| formula | case | functional | remark | mean density of states in a window of roughly ±0.2 eV centred on E<sub>F</sub> [states/eV per atom] | spin polarization around the Fermi energy [%] | largest single-site spin moment (m<sub>max</sub>) [Bohr magnetons] |
|---|---|---|---|---|---|---|
| CrNiTe<sub>2</sub> | (11-20)-oriented film, t ≈ 8 Å, outermost Te atoms replaced with S | DFT-PBE | doubtful | 0.678 | 62.18 | 3.241 |